Simulation summary

Q: What does HSE06 on r²SCAN geometries give for a Zn atom (bonded to 4 O at 1.91 to 2.02 Å) in amorphous oxide with a metal composition of In:Ga:Zn = 2:2:1 (sample 8, generated by quenching, no defect introduced) (remark: such values missed their lab check; a learned potential made the glass)?
A: The zinc-67 quadrupolar coupling C_Q is 18.2 MHz.

Task: estimate the HSE06 on r²SCAN geometries result for a Zn atom (bonded to 5 O at 2.04 to 2.17 Å) in amorphous indium-zinc oxide (1:3 In:Zn) (sample 3, generated by quenching, no defect introduced) (remark: such values missed their lab check; a learned potential made the glass).
Answer: zinc-67 quadrupolar coupling C_Q 15.2 MHz

Task: estimate the HSE06 on r²SCAN geometries result for a Zn atom (neighbours O at 2.04, 2.12, 2.24 and 2.25 Å; H at 1.64 Å; nearest metal Ga at 2.92 Å; 1.64 Å from the defect) at interstitial H (charge -1; as H on metal; nearest metals Zn at 1.6 Å, Ga at 2.0 Å, Zn at 3.0 Å, Zn at 3.1 Å and In at 3.2 Å) in a-InGaZnO4 (low density, 5.53 g/cc) (remark: such values missed their lab check; a learned potential made the glass; usually not the lowest form at this charge).
Answer: zinc-67 quadrupolar coupling C_Q -23.8 MHz and quadrupolar asymmetry parameter ηQ 0.30

Q: What does LAK on r²SCAN geometries give for a Zn atom (bonded to 4 O; 3.61 Å from the defect) at an O vacancy (charge 0; the missing O was bonded to 2 In and 1 Ga; nearest metals Ga at 1.6 Å, In at 1.8 Å, In at 1.9 Å, In at 3.1 Å and Ga at 3.3 Å) in amorphous oxide with a metal composition of In:Ga:Zn = 4:2:3 (remark: such values missed their lab check; a learned potential made the glass)?
A: The zinc-67 quadrupolar coupling C_Q is -18.8 MHz.

Q: What does r2SCAN give for a Zn atom (bonded to 4 O; to 5 O without the defect; 3.91 Å from the defect) at interstitial H (charge +1; as a hydroxyl; nearest metals Zn at 2.5 Å, Zn at 2.6 Å, In at 2.7 Å, In at 3.0 Å and Zn at 3.3 Å) in amorphous In-Ga-Zn oxide (In:Ga:Zn = 5:1:6) (remark: such values missed their lab check; a learned potential made the glass)?
A: The zinc-67 quadrupolar coupling C_Q is 23.0 MHz and the quadrupolar asymmetry parameter ηQ is 0.88.

Task: estimate the LAK on r²SCAN geometries result for a Zn atom (bonded to 4 O; 2.41 Å from the defect) at an O vacancy holding two H (charge +2; as one H on metal and a hydroxyl; the missing O was bonded to 1 In, 1 Ga and 1 Zn; nearest metals Ga at 2.1 Å, Zn at 2.5 Å, In at 2.7 Å, Zn at 3.3 Å and Ga at 3.5 Å) in amorphous In-Ga-Zn oxide (In:Ga:Zn = 1:3:6) (remark: such values missed their lab check; a learned potential made the glass; the sign means little, as η is near 1).
Answer: zinc-67 quadrupolar coupling C_Q 19.8 MHz

Q: What does LAK on r²SCAN geometries give for a Zn atom (bonded to 4 O; 3.78 Å from the defect) at an O vacancy (charge 0; the missing O was bonded to 1 In, 2 Ga and 1 Zn; nearest metals Ga at 1.6 Å, In at 1.7 Å, Ga at 2.1 Å, Zn at 2.5 Å and Zn at 3.6 Å) in amorphous oxide with a metal composition of In:Ga:Zn = 1:2:1 (remark: such values missed their lab check; a learned potential made the glass)?
A: The zinc-67 quadrupolar coupling C_Q is -22.9 MHz.

Task: estimate the r2SCAN result for a Zn atom (bonded to 4 O; 3.58 Å from the defect) at interstitial H (charge -1; as a hydroxyl; nearest metals Zn at 2.5 Å, In at 2.6 Å, In at 2.7 Å, Zn at 2.8 Å and In at 2.8 Å) in amorphous indium-zinc oxide (1:1 In:Zn) (remark: such values missed their lab check; a learned potential made the glass; it may ionize in a larger cell; metals trap two of the electrons, and in HSE06 such forms are almost never as stable as charge +1; includes a lasting rearrangement of the glass).
Answer: zinc-67 quadrupolar coupling C_Q 26.0 MHz and quadrupolar asymmetry parameter ηQ 0.82

Task: estimate the HSE06 on r²SCAN geometries result for a Zn atom (bonded to 5 O; to 4 O without the defect; 2.46 Å from the defect) at interstitial H (charge -1; as a hydroxyl; nearest metals Ga at 2.4 Å, Zn at 2.5 Å, Zn at 2.5 Å, In at 2.5 Å and Zn at 2.6 Å) in amorphous In-Ga-Zn oxide (In:Ga:Zn = 2:1:3) (remark: such values missed their lab check; a learned potential made the glass; it may ionize in a larger cell; metals trap two of the electrons, and in HSE06 such forms are almost never as stable as charge +1; includes a lasting rearrangement of the glass; the sign means little, as η is near 1).
Answer: zinc-67 quadrupolar coupling C_Q -21.9 MHz

Q: What does r2SCAN give for a Zn atom (bonded to 4 O; 3.71 Å from the defect) at interstitial H (charge +1; as a hydroxyl; nearest metals Ga at 2.3 Å, Zn at 2.6 Å, Ga at 2.7 Å, Zn at 2.9 Å and Zn at 3.1 Å) in amorphous gallium-zinc oxide (1:5 Ga:Zn) (remark: such values missed their lab check; a learned potential made the glass)?
A: The zinc-67 quadrupolar coupling C_Q is 14.2 MHz and the quadrupolar asymmetry parameter ηQ is 0.86.

Task: estimate the LAK on r²SCAN geometries result for a Zn atom (neighbours O at 1.93, 1.94, 1.99 and 2.06 Å; nearest metal In at 2.96 Å; 2.71 Å from the defect) at interstitial H (charge +1; as a hydroxyl; nearest metals Ga at 2.4 Å, Zn at 2.7 Å, Zn at 2.8 Å, Zn at 2.9 Å and Ga at 3.0 Å) in amorphous In-Ga-Zn oxide (In:Ga:Zn = 3:1:1) (remark: such values missed their lab check; a learned potential made the glass).
Answer: zinc-67 quadrupolar coupling C_Q -16.8 MHz and quadrupolar asymmetry parameter ηQ 0.64

Task: estimate the LAK on r²SCAN geometries result for a Zn atom (bonded to 4 O at 1.91 to 2.12 Å) in amorphous gallium-zinc oxide (1:2 Ga:Zn) (sample 2, generated by quenching, no defect introduced) (remark: such values missed their lab check; a learned potential made the glass).
Answer: zinc-67 quadrupolar coupling C_Q 30.1 MHz